Computed values

Formula; Symmetry; Method; Linewidth of each of the two Ce(III) emission sub-bands at 300 K [meV]
LaGdSiO5; P2_1/c, No. 14; a calculation of Ce³⁺'s light (r2SCAN+U ΔSCF and a learned potential's force constants); 350
GdLuSiO5; P2_1/c, No. 14; a calculation of Ce³⁺'s light (r2SCAN+U ΔSCF and a learned potential's force constants); 370
Gd4Si3O12; R3, No. 146; a calculation of Ce³⁺'s light (r2SCAN+U ΔSCF and a learned potential's force constants); 253
grossular garnet Ca3Al2Si3O12; -; a calculation of Ce³⁺'s light (r2SCAN+U ΔSCF and a learned potential's force constants); 224